1. the reaction SiH3N(CH3)2* → N(CH3)2* + SiH3* on Si-terminated MnP-type RhSi(011) (axes b < a < c) precovered with 10.1 F per nm², 1.58 nm² cell: rev-vdW-DF2 (remark: this method missed its lab check on clean surfaces' barriers; the layer has a lower arrangement that the search missed; the barrier may be far too high, as the path may not begin at the reactant's lowest pose; the surface itself rearranges; counts from the reactant's rearranged layer; the top may be too high, as its layer is in a higher form than the reactant's; may include a further rebuilding of the surface; only an estimate, as no saddle converged; it binds differently on the clean surface; further bonds break past the saddle) change in transition-state energy from the clean surface, with both energies relative to the gas 0.42 eV
2. reaction Ni(EtCp)2* → Ni(EtCp)* + (EtCp)* on Al/Ni-terminated NiAl(110) precovered with 11.0 H per nm², A = 1.64 nm²: RPBE//rev-vdW-DF2 (remark: the clean surface's value is doubtful) change in transition-state energy from the clean surface, with both energies relative to the gas 0.26 eV
3. cleavage of SiH₂I₂* into SiH₂I* + I* on a tetragonal WSi₂(112) slab terminated by Si and pre-covered by 4.0 N(CH₃)₂ per nm², A = 1.24 nm²: rev-vdW-DF2 (remark: this method missed its lab check on clean surfaces' barriers; the barrier may be too high, as the path starts above the reactants' lowest state; the saddle has no imaginary mode on a rigid slab; the layer rearranges into a higher form than its reference, and a lower one may exist; it binds differently on the clean surface) change in transition-state energy from the clean surface, with both energies relative to the gas 0.91 eV
4. dissociation of adsorbed SiH₃CH₃ into adsorbed CH₃ and SiH₃ on Ni/Si-terminated NiSi(111) with 0.6 1,4-diisopropyl-1,4-diazabutadiene (iPr-dad) per nm² already adsorbed, 1.54 nm² cell, iPr-dad: 1,4-diisopropyl-1,4-diazabutadiene: RPBE//rev-vdW-DF2 (remark: a lower path, on which other bonds change too, may exist; the clean surface was searched harder than the layer; the clean surface's cell may differ in width; it binds differently on the clean surface) change in transition-state energy from the clean surface, with both energies relative to the gas 0.44 eV
5. AlH₃(N(CH₃)₃)* → AlH₃* + N(CH₃)₃* on Rh(111) precovered with 11.9 Al per nm², A = 1.01 nm²: RPBE//rev-vdW-DF2 (remark: the barrier may be too high, as the path starts above the reactants' lowest state; the saddle has no imaginary mode on a rigid slab; the surface itself rearranges; the layer rearranges into a higher form than its reference, and a lower one may exist; the search may have missed a lower arrangement of the layer; the clean surface was searched harder than the layer; the saddle is mainly another motion than the bond's breaking; further bonds break past the saddle) change in transition-state energy from the clean surface, with both energies relative to the gas 1.01 eV
6. transfer of one hydrogen atom from HCHO* to the surface, leaving HCO*, on Ir(111) initially covered with 1.9 Cp rings/nm², A = 1.61 nm²: optB88-vdW//rev-vdW-DF2 (remark: the same calculation in rev-vdW-DF2 missed its lab check on clean surfaces' barriers; the layer has a lower arrangement that the search missed; the saddle is mainly another motion than the bond's breaking; the clean surface's cell may differ in width; the clean surface's value is doubtful) change in transition-state energy from the clean surface, with both energies relative to the gas -0.01 eV
7. reaction Cu(P(CH3)3)(acac)* → Cu(acac)* + P(CH3)3* on Al-terminated θ-CuAl2(001) precovered with 1.6 acac per nm², 1.83 nm² cell, acac: acetylacetonate: RPBE//rev-vdW-DF2 (remark: the saddle has no imaginary mode on a rigid slab; the surface itself rearranges; the clean surface's value is doubtful) change in transition-state energy from the clean surface, with both energies relative to the gas 0.95 eV
8. the reaction NiCp(NO)* → Ni(NO)* + (Cp)* on Ni-terminated δ-Ni2Si(100) (axes b < a < c) precovered with 7.6 H per nm², 1.05 nm² cell: rev-vdW-DF2 (remark: this method missed its lab check on clean surfaces' barriers; the barrier may be too high, as the path starts above the reactants' lowest state; the layer rearranges into a higher form than its reference, and a lower one may exist; the clean surface was searched harder than the layer) change in transition-state energy from the clean surface, with both energies relative to the gas 1.03 eV
9. SiH₃Cl(a) → SiH₃(a) + Cl(a) on Si-terminated Mo₃Si(110) predosed to a coverage of 5.9 I atoms/nm², A = 1.35 nm²: r²SCAN+rVV10//rev-vdW-DF2 (remark: the same calculation in rev-vdW-DF2 missed its lab check on clean surfaces' barriers; it binds differently on the clean surface) change in transition-state energy from the clean surface, with both energies relative to the gas 2.67 eV
10. SiH₄(a) → SiH₃(a) + H(a) on Si-terminated TaSi₂(10-12) predosed to a coverage of 6.5 I atoms/nm², A = 1.53 nm²: r²SCAN+rVV10//rev-vdW-DF2 (remark: the same calculation in rev-vdW-DF2 missed its lab check on clean surfaces' barriers; the barrier may be far too high, as the path may not begin at the reactant's lowest pose; the surface itself rearranges; the layer rearranges into a higher form than its reference, and a lower one may exist; the search may have missed a lower arrangement of the layer; getting through the layer probably has a higher barrier; it binds differently on the clean surface) change in transition-state energy from the clean surface, with both energies relative to the gas 1.65 eV
11. reaction CH₃CH₂OH* + Cl* → CH₃CH₂O* + HCl* on Mo(110) precovered with 8.0 Cl per nm², A = 1.12 nm²: r²SCAN+rVV10//rev-vdW-DF2 (remark: the same calculation in rev-vdW-DF2 missed its lab check on clean surfaces' barriers; the barrier may be too high, as the path starts above the reactants' lowest state; the layer rearranges into a higher form than its reference, and a lower one may exist; it binds differently on the clean surface) change in transition-state energy from the clean surface, with both energies relative to the gas 1.62 eV
12. HCOOH* → COOH* + H* on Ru(0001) with 1.3 chd per nm², 1.59 nm² cell, chd: 1,3-cyclohexadiene: r²SCAN+rVV10//rev-vdW-DF2 (remark: the same calculation in rev-vdW-DF2 missed its lab check on clean surfaces' barriers; the search may have missed a lower arrangement of the layer; the clean surface's cell may differ in width) change in transition-state energy from the clean surface, with both energies relative to the gas 0.03 eV
13. the reaction Ti(N(CH3)2)2Cl2* → Ti(CH3NCH2)(N(CH3)2)Cl2* + H* on Al-terminated γ-TiAl(110) precovered with 3.7 CH3CH(CH2)CH3 per nm², 1.37 nm² cell: rev-vdW-DF2 (remark: this method missed its lab check on clean surfaces' barriers; the barrier may be too high, as the path starts above the reactants' lowest state; the surface itself rearranges; the layer rearranges into a higher form than its reference, and a lower one may exist; may include a further rebuilding of the surface; it binds differently on the clean surface) change in transition-state energy from the clean surface, with both energies relative to the gas 2.50 eV
14. SiH₂I₂* → SiH₂I* + I* reaction on CO-precovered (6.2 CO/nm²) RuSi(110) of CsCl type with Ru/Si termination, A = 0.97 nm²: r²SCAN+rVV10//rev-vdW-DF2 (remark: the same calculation in rev-vdW-DF2 missed its lab check on clean surfaces' barriers; the saddle has no imaginary mode on a rigid slab; the clean surface's value is doubtful) change in transition-state energy from the clean surface, with both energies relative to the gas 1.87 eV
15. reaction Sc(Me-amd)Cp2* → ScCp2* + Me-amd* on Al/Sc-terminated Al3Sc(111) precovered with 6.9 H per nm², 2.03 nm² cell, Me-amd: N,N'-dimethylacetamidinate: optB88-vdW//rev-vdW-DF2 (remark: the same calculation in rev-vdW-DF2 missed its lab check on clean surfaces' barriers; the search may have missed a lower arrangement of the layer; only an estimate, as no saddle converged; the clean surface's value is doubtful; further bonds break past the saddle; it binds differently on the clean surface) change in transition-state energy from the clean surface, with both energies relative to the gas 1.07 eV
16. SiH₃Cl(ads) → SiH₂Cl(ads) + H(ads) on iPr-amd-precovered (1.3 nm⁻²) Co/Si-terminated CoSi(100), 1.56 nm² cell, iPr-amd: N,N'-diisopropylacetamidinate: RPBE//rev-vdW-DF2 (remark: the clean surface's value is doubtful; the clean surface's cell may differ in width) change in transition-state energy from the clean surface, with both energies relative to the gas 0.31 eV
17. the reaction Pt(CH2CHCH2)2* → Pt(CH2CHCH2)* + CH2CHCH2* on Si-terminated PtSi(011) (axes b < a < c) precovered with 17.7 Pt per nm², 1.58 nm² cell: RPBE//rev-vdW-DF2 (remark: the surface itself rearranges; it binds differently on the clean surface) change in transition-state energy from the clean surface, with both energies relative to the gas 0.61 eV
18. reaction Ru(Me-amd)2(CO)2* → Ru(Me-amd)2(CO)* + CO* on Al-terminated RuAl(100) precovered with 4.3 C2H5 per nm², 1.61 nm² cell, Me-amd: N,N'-dimethylacetamidinate: rev-vdW-DF2 (remark: this method missed its lab check on clean surfaces' barriers; it binds differently on the clean surface) change in transition-state energy from the clean surface, with both energies relative to the gas 2.18 eV
19. reaction Mo(N(CH3)2)4* → Mo(CH3NCH2)(N(CH3)2)3* + H* on Si-terminated tetragonal MoSi2(112) precovered with 6.1 Cl per nm², A = 1.65 nm²: r²SCAN+rVV10//rev-vdW-DF2 (remark: the same calculation in rev-vdW-DF2 missed its lab check on clean surfaces' barriers; the surface itself rearranges; the layer rearranges into a higher form than its reference, and a lower one may exist; the search may have missed a lower arrangement of the layer; may include a further rebuilding of the surface; it binds differently on the clean surface) change in transition-state energy from the clean surface, with both energies relative to the gas 1.33 eV
20. reaction Co(acac)3* → Co(acac)2* + acac* on Si-terminated CoSi2(111) precovered with 16.1 Si per nm², 1.49 nm² cell, acac: acetylacetonate: optB88-vdW//rev-vdW-DF2 (remark: the same calculation in rev-vdW-DF2 missed its lab check on clean surfaces' barriers; the barrier may be far too high, as the path may not begin at the reactant's lowest pose; DFT didn't follow the whole path; it binds differently on the clean surface; the clean surface's value is doubtful) change in transition-state energy from the clean surface, with both energies relative to the gas 0.28 eV